DFT results

[In(C2H3N3)(OH)(H2O)4]2+ (solvent: water), octahedral, singlet, ligand bound by 1 ring N, protonated at ring N; ligand, in any protonation state: 1,2,3-triazole; ωB97M-V/SMD//B3LYP-D4 with no outer waters; ligand ring N–In Wiberg bond order: 0.36; In–OH Wiberg bond index: 0.61; indium–water Wiberg bond order (WBO): 0.28